First-principles data

* initially clean α-MoO<sub>3</sub>(010) surface with 5.4 O atoms per nm² each replaced by 2 F, reaction O(surface) + 2 HF(g) → 2 F(surface) + H2O(g), simulation cell with a 1.29 nm² cross-section parallel to the surface: RPBE//r²SCAN+rVV10 (remark: not checked against measurements; a rebuilt layer, which a real surface needn't reach; the slab may be too thin) mean reaction energy (from zero up to this coverage) -0.41 eV, mean reaction energy (from 3.1 per nm² up to this coverage) -0.47 eV
* Pbca-Hf<sub>0.5</sub>Zr<sub>0.5</sub>O<sub>2</sub> (antipolar orthorhombic polymorph), in-plane lattice fixed to the polar phase's (001) plane at 0% biaxial strain, most stable orientation of this phase, one Hf<sub>16</sub>Zr<sub>16</sub>O<sub>64</sub> special quasirandom structure: r²SCAN+rVV10 (remark: not checked against measurements) energy relative to the polar Pca21 film -15.9 meV per formula unit
* polar orthorhombic (Pca21) HfO<sub>2</sub> with Al on 6.25% of the cation sites and compensating vacancies on 1.56% of the O sites, (001)-oriented film at +2% biaxial strain, single Hf<sub>30</sub>Al<sub>2</sub>O<sub>63</sub> special quasirandom structure: r²SCAN+rVV10 effective coordination number of Al 4.8, mean bond length of Al 1.894 Å, effective coordination number of Hf 6.4, mean bond length of Hf 2.130 Å, effective coordination number of O 3.2, mean bond length of O 2.113 Å
* amorphous In-Ga-Zn oxide (In:Ga:Zn = 3:1:1), O atom (bonded to 3 In; 3.25 Å from the defect) at interstitial H (charge -1; as H on metal; nearest metals In at 1.8 Å, Ga at 1.8 Å, In at 3.1 Å, Ga at 3.1 Å and In at 3.4 Å): HSE06 on r²SCAN geometries (remark: such values missed their lab check; a learned potential made the glass; usually not the lowest form at this charge) quadrupole coupling C_Q of ¹⁷O 5.88 MHz
* wurtzite AlN (P6<sub>3</sub>mc, No. 186), hydrogen–germanium defect pair (H<sub>i</sub>–Ge<sub>Al</sub>), in the q = 0 charge state: r2SCAN meta-GGA (remark: such values missed their lab check, which had only other elements) initial-state Al 2p binding-energy shift from the perfect crystal (one atom 4.6 Å from the defect's centre) -0.14 eV
* a-In–Ga–Zn–O with cation ratio In:Ga:Zn = 1:2:1, Ga atom (bonded to 4 O and 1 H; to 5 O without the defect; 1.98 Å from the defect) at an O vacancy holding one H (charge -1; as H on metal; the missing O was bonded to 3 Ga; nearest metals Ga at 1.4 Å, Zn at 2.0 Å, Ga at 2.3 Å, Zn at 3.0 Å and Ga at 3.2 Å): r2SCAN meta-GGA (remark: not checked against measurements; a learned potential made the glass; metals trap two of the electrons, and in HSE06 such forms are almost never as stable as charge +1; without the cell's charged background, about 0.2 eV higher per unit of positive charge; with the core hole its sign may differ) initial-state Ga 1s binding-energy shift (relative to its element's mean in the defect-free film) 0.07 eV, initial-state Ga 1s binding-energy shift (relative to the same atom without the defect) 0.28 eV
* otherwise H-covered Si(001)-2×1, reaction GeH4(g) → GeH3* + H* (dissociative adsorption; GeH3 goes to the Ge atom and H to the Si atom) at the two atoms of one dimer (bare Si and bare Ge), 2.36 nm² cell: r²SCAN+rVV10 (remark: this method missed its lab check on barriers) activation barrier (from the adsorbed state) 0.37 eV, transition-state energy (relative to the separated reactants) -0.02 eV, reverse barrier 2.24 eV
* gaseous CH3C(CH)CH3: ωB97M-V//ωB97X-D3(BJ) (remark: not checked against measurements) adiabatic ionization energy (the cation is rearranged) 6.93 eV
* clean wurtzite ZnO(10-10) surface, reaction Zn(hfac)* + Hhfac(g) → Zn(hfac)2* + H* (on O) at a top Zn atom (originally bonded to 3 O), simulation cell with a 1.34 nm² cross-section parallel to the surface: rev-vdW-DF2//r²SCAN+rVV10 (remark: not checked against measurements; a state may be metastable; crowded by its periodic images) reaction energy of the ligand's uptake -1.46 eV
* the reaction RuF* → Ru* + F* on Ru(0001) precovered with 7.9 SiF per nm², 1.02 nm² cell: harmonic transition-state theory on r²SCAN+rVV10//rev-vdW-DF2 (remark: the same calculation in rev-vdW-DF2 missed its lab check on clean surfaces' barriers; the layer has a lower arrangement that the search missed; the barrier may be too high, as the path starts above the reactants' lowest state; counts from the reactant's rearranged layer; the top may be too high, as its layer is in a higher form than the reactant's; the search may have missed a lower arrangement of the layer; a lower path, on which other bonds change too, may exist) log10 of the backward rate constant in s⁻¹ (300 °C, per site at unit coverages) -2.9
* amorphous In-Ga-Zn oxide (In:Ga:Zn = 2:1:2), O atom (bonded to 2 In, 1 Ga and 1 Zn; 3.39 Å from the defect) at an O vacancy holding one H (charge -1; as H on metal; the missing O was bonded to 1 In, 1 Ga and 2 Zn; nearest metals Ga at 1.5 Å, In at 1.9 Å, Zn at 2.2 Å, In at 3.0 Å and In at 3.6 Å): r2SCAN meta-GGA (remark: not checked against measurements; a learned potential made the glass; metals trap two of the electrons, and in HSE06 such forms are almost never as stable as charge +1; without the cell's charged background, about 0.2 eV higher per unit of positive charge; with the core hole its sign may differ) initial-state O 1s binding-energy shift (relative to its element's mean in the defect-free film) 0.24 eV, initial-state O 1s binding-energy shift (relative to the same atom without the defect) 0.29 eV
* SiF* + H* → Si* + HF* on PtSi(011) (Si termination, cell with b < a < c): optB88-vdW//rev-vdW-DF2 (remark: not checked against measurements) reaction energy (each species adsorbed separately) 2.00 eV
* gas-phase dissociative electron attachment e⁻ + MoCl5(SMe2) → MoCl5⁻ + Me2S: PBE0-D3(BJ)//ωB97X-D3(BJ) (remark: not checked against measurements) thermochemical threshold energy at 0 K -3.19 eV
* an As dangling bond (backed by one As, one Ga and one In) near the interface of Al2O3 on As-terminated In0.5Ga0.5As(001), 1.3 Å into the In0.5Ga0.5As from interface 1, the upper As-terminated (001) face of In0.5Ga0.5As against Al2O3, total charge +1, reaction: As-H + H on an anion → bare As + H2: HSE06 + transition-state theory with a kT/h prefactor (remark: one path at one site in one model; the reactants have a lower arrangement; not checked against measurements) log10 of the zero-point-corrected forward rate per second (at 125 °C) 3.4, log10 of the zero-point-corrected forward rate per second (at 400 °C) 7.5
* polar orthorhombic ZrO<sub>2</sub> (S.G. 29, Pca21), 3.12% O site vacancies, uncompensated, zero stress, Zr<sub>32</sub>O<sub>62</sub> supercell, homogeneous switching via Pbcm with O atoms crossing the cation planes: DFT (PBEsol) (remark: the same calculation in r2SCAN+rVV10 missed its lab check; real films switch at far lower fields) intrinsic coercive field from the path's steepest slope (forward) 13.0 MV/cm, intrinsic coercive field from the path's steepest slope (backward) 12.8 MV/cm
* OH-terminated β-Ga<sub>2</sub>O<sub>3</sub>(010) with 5.8 terminal OH/nm² plus 5.8 bridging OH/nm², reaction O-H* + TiCl4 → O-TiCl3* + HCl (first ligand exchange), cell cross-section 1.37 nm² parallel to the surface: RPBE//r²SCAN+rVV10 (remark: not checked against measurements) adsorption energy before reaction (negative if bound) -0.20 eV, reaction energy (from the separated reactants to the separated products, at the best site found) 0.11 eV
* 4H-SiC (P63mc), Mg on Si's site, 4H polytype, charge -1, spin 1/2, on the quasi-cubic site of Si, about Cs symmetry, nucleus: C with 4 Si at 1.87 to 1.90 Å, 5.92 Å from the atom with the most spin, mean of 2 alike: HSE06 hybrid DFT principal ¹³C hyperfine value (smallest in size) -0.55 MHz, principal ¹³C hyperfine value (middle in size) -0.56 MHz, principal ¹³C hyperfine value (largest in size) 7.34 MHz, core-polarization part of the isotropic ¹³C hyperfine coupling -2.96 MHz
* cyclo[CH2CH2CH2CH2CH] adsorbed on Al-terminated Al3Ta(110): rev-vdW-DF2 (remark: this method missed its lab check) formation energy (against CH4(g) and H2(g)) 3.55 eV
* amorphous Al<sub>2</sub>O<sub>3</sub> surface with an OH density of 7.2 nm⁻², reaction butanal → butanal* (bound by its C and its O), 10 Pa gas pressure, 1.11 nm² cell: transition-state theory on HSE06-D3(BJ)//r²SCAN+rVV10 (remark: r2SCAN+rVV10 missed its lab check on sticking probabilities; includes a surface proton's move; one patch of a glass that a learned potential made; the slab has a lower form; with estimated vibrations) log10 of the rate constant of the reaction from the adsorbed state in s⁻¹ (250 °C) 6.6
* ZrO<sub>2</sub>/SiO<sub>2</sub> gate stack on Si(001), Si atom (bonded to 4 O at 1.61 to 1.65 Å; 2.5 Å into the amorphous SiO2 from the Si/SiO2 interface at the channel's lower face) in a stack: PBEsol ΔSCF on HSE06 geometries (remark: atoms' shifts narrowly missed their lab check; one small model of the interface; the frozen core made Si's shifts 12% too large in test molecules; includes this model's interface dipole) core-level Si 2p binding-energy shift (relative to the mean line inside the Si) 2.91 eV, initial-state part of the Si 2p shift (relative to the mean line inside the Si) 1.06 eV, final-state (screening) part of the Si 2p shift (relative to the mean line inside the Si) 1.85 eV
* a free-standing (101) film of 5 cation layers cut from tetragonal (P42/nmc) ZrO2, indexed on a 3.6 × 3.6 × 5.2 Å cell, with 1 × (3 O replaced by 2 N) on each face per 45 Å² cell: r²SCAN+rVV10 (remark: not checked against measurements; it may have no barrier to the lower form; only metastable) mean bond length of N bound to 4 cations (at the face with the lower vacuum level) 2.15 Å, mean Bader charge of N bound to 4 cations (at the face with the lower vacuum level) -1.70 e, mean bond length of O bound to 2 cations (at the face with the lower vacuum level) 2.00 Å, mean Bader charge of O bound to 2 cations (at the face with the lower vacuum level) -1.31 e, mean bond length of O bound to 3 cations (at the face with the lower vacuum level) 2.20 Å, mean Bader charge of O bound to 3 cations (at the face with the lower vacuum level) -1.35 e
* a-In–Ga–Zn–O with cation ratio In:Ga:Zn = 1:1:4, Zn atom (bonded to 4 O at 1.97 to 2.09 Å), defect-free quenched configuration #1: HSE06 on r²SCAN geometries (remark: such values missed their lab check; a learned potential made the glass; the sign means little, as η is near 1) quadrupole coupling C_Q of ⁶⁷Zn -11.0 MHz
* reaction MoO(OH)Br<sub>2</sub>* + H* → MoOBr<sub>2</sub>* + H<sub>2</sub>O* on the Mo(111) surface: harmonic transition-state theory on r²SCAN+rVV10//rev-vdW-DF2 (remark: the same calculation in rev-vdW-DF2 missed its lab check on barriers; the barrier may be far too high, as the path may not begin at the reactant's lowest pose; only an estimate, as no saddle converged; further bonds break past the saddle) log10 of the forward rate constant in s⁻¹ (200 °C, per site at unit coverages) -0.2, log10 of the forward rate constant in s⁻¹ (300 °C, per site at unit coverages) 2.3, log10 of the forward rate constant in s⁻¹ (400 °C, per site at unit coverages) 4.0, log10 of the backward rate constant in s⁻¹ (300 °C, per site at unit coverages) 10.6
* conversion of AlCl* + H* to Al* + HCl* over the cobalt (0001) surface: optB88-vdW//rev-vdW-DF2 (remark: this method puts whole depositions too far uphill) reaction energy (each species adsorbed separately) 2.26 eV